Simulation summary

At the HSE06@PBE level, a film, in (10$\bar{1}$0) orientation, of gallium mononitride (GaN) (ca. 14 Å thick, outermost gallium exchanged for indium) shows a calculated bandgap of 1.6 eV. According to SevenNet-l3i5 (machine-learned potential), the (100) surface of In2GaNAs2 (space group Imm2) (5.9 Å film) has a surface energy σ of 0.4 J/m2. At the DFT-PBE level, tetragonal K$_5$Ca$_2$P$_3$ (space group I4/mmm, no. 139) shows a compression modulus of 22 GPa. According to DFT (r2SCAN), cubic Na$_2$CdPb (110) (space group F$\bar{4}$3m, no. 216) (d$_{slab}$ = 8.0 Å) has a WF of 3.0 eV. According to DFT (r2SCAN), monoclinic Ga$_4$AlAs$_5$ (11$\bar{2}$0) (space group Cm, no. 8) (d$_{slab}$ = 4.0 Å) has an E$_{vac}$ − E$_{VBM}$ of 5.6 eV. According to DFT-PBEsol, a sheet of InI (space group Cmcm) (1 layer) has a calculated E$_g$ (direct) of 2.192 eV. At the DFT (r2SCAN) level, rhombohedral Zr$_2$W$_2$C$_3$ (space group R3m, no. 160) shows a density of electronic states g(E) within roughly 0.4 eV on either side of the Fermi level of 0.369 states/eV per atom. According to DFT-PBEsol, Cu substituting for Mn in MnFeTi2O6 (space group R3) (1 in 4) has a substitution energy of 1.2 eV. At the PBE+D3(BJ) level, a neutral vacancy on the H sublattice in boehmite (HAlO$_2$) (space group Cmc2$_1$, no. 36) ((010)-oriented, in-plane biaxial strain of +0.8%, supercell size 32 atoms) shows a mean radial shift ⟨Δr⟩ of the defect's first neighbours (negative if inward) of 0.079 Å and a maximum atomic displacement in the host lattice of 0.140 Å. According to DFT (LDA), the (100) surface of W3Ge2Si4 (space group C2/m) (5.9 Å film) has a surface energy σ of 2.6 J/m2. At the hybrid DFT (HSE06) level, alpha-manganese monotelluride (11$\bar{2}$0) (space group P6$_3$/mmc, no. 194) (d$_{slab}$ = 8.4 Å) (remark: not the ground state) shows a largest on-site spin moment of 4.486 μB. At the DFT-PBEsol level, cubic KNa$_3$H$_4$ (space group Pm$\bar{3}$m, no. 221) shows an average volume per atom of 16 Å³ per atom. At the hybrid DFT (HSE06) level, tetragonal Ti$_2$Pt$_2$GeSi (space group P$\bar{4}$m2, no. 115) (-0.75% biaxial strain in the (001) plane) shows a calculated widest band gap in the vicinity of the Fermi level of 1.623 eV and a calculated energy of the lowest unoccupied state relative to the highest occupied state of 1.623 eV. According to DFT-PBEsol, rhombohedral SnGe$_3$ (11$\bar{2}$0) (space group R3m, no. 160) (8.3-Å-thick slab passivated with hydrogen) has a γ (relative to bulk and molecular H$_2$) of 0.356 J/m2. At the RPBE level, the (100) surface of Bi2Pd (space group I4/mmm) (5.0 Å film) shows a WF of 3.9 eV. According to PBE+D3(BJ), a nanosheet of monoclinic TaMoS$_4$ (space group Pm, no. 6) (2 layers thick) has a cleavage energy E$_{cl}$ of 0.6 J/m2. According to PW91, orthorhombic Ru$_2$CoCu (110) (space group Pmmm, no. 47) (d$_{slab}$ = 4.2 Å) (remark: doubtful) has a WF of 5.1 eV. According to DFT-PBEsol, the (101) facet of tetragonal silver monoxide (AgO) (space group P4$_2$/mmc, no. 131) (d$_{slab}$ = 5.6 Å) has a mean nearest-neighbour distance of 2.033 Å, an extent of the slab's atomic coordinates along the surface normal of 3.876 Å and a shortest nearest-neighbor distance of 2.024 Å. According to PET-OMat-S (machine-learned potential), orthorhombic FeCoNi (space group Imm2, no. 44) has an average volume per atom of 11 Å³ per atom. According to HSE03, Nb2WVO8 (space group Cmm2) (remark: not the ground state) has a calculated bandgap of 0.0 eV. At the DFT (r2SCAN) level, the (100) surface of YCo2Ge2 (space group I4/mmm) (3.9 Å film) (remark: doubtful: it includes the strain energy of another functional's geometry) shows a surface energy σ of 1.8 J/m2. At the HSE06@PBE level, monoclinic zirconium oxide (001) (space group P2$_1$/c, no. 14) (d$_{slab}$ = 5.2 Å) shows a conduction band minimum below the vacuum level of 2.5 eV. As measured, ZrO2 (phase not stated) has an electron affinity of 2.5 eV. According to EAM (force field), L12 CuAu$_3$ (111) (d$_{slab}$ = 4.6 Å) has a surface energy σ of 1.3 J/m2. At the hybrid DFT (HSE06) level, orthorhombic MgCdSSe (space group Pmm2, no. 25) shows a calculated widest band gap in the vicinity of the Fermi level of 2.700 eV and a calculated energy of the lowest unoccupied state relative to the highest occupied state of 2.700 eV. At the DFT-PBEsol level, the (100) surface of PtNiGe2 (space group Pmn21) (7.2 Å film) shows a mean nearest-neighbour distance of 2.383 Å, an extent of the slab's atomic coordinates along the surface normal of 5.611 Å and a shortest nearest-neighbor distance of 2.306 Å. According to PET-OMat-S+D3(BJ) (machine-learned potential), rhombohedral Cd$_2$Zn$_3$S$_4$Se (11$\bar{2}$0) (space group R3m, no. 160) (d$_{slab}$ = 8.0 Å) has a surface energy σ of 0.5 J/m2. At the rev-vdW-DF2 level, monoclinic NbSnS$_4$ (space group P2/m, no. 10) shows a heat of formation of -0.8 eV atom⁻¹. At the DFT-PBEsol level, an O atom occupying a N lattice site in γ-lithium boronitride (site fraction 1/8) shows a largest on-site spin moment of 0.109 μB. According to HSEsol, a free-standing 2D crystal of GeBiSbTe4 (space group No. 160) (2 layers) has a calculated bandgap of 0.7 eV. Experimentally, bulk GeBiSbTe4 (trigonal, R-3m) has a band gap of 0.2 eV. At the MACE-MPA-0+D3(BJ) (machine-learned potential) level, a neutral vacancy on the Cl sublattice in rock salt lithium chloride (space group Fm$\bar{3}$m, no. 225) (32-atom supercell, Li-rich conditions) shows a formation energy of -0.7 eV. According to DFT (r2SCAN), the (001) facet of molybdenum (Mo) (d$_{slab}$ = 6.3 Å) has a WF of 3.8 eV. In experiments on the (001) surface of Mo (Im-3m), the work function is 4.4 eV (single crystal, (001) face). According to r²SCAN+D3(BJ), a sheet of WMoS4 (space group Pmmn) (1 layer) has a cleavage energy E$_{cl}$ of 0.5 J/m2.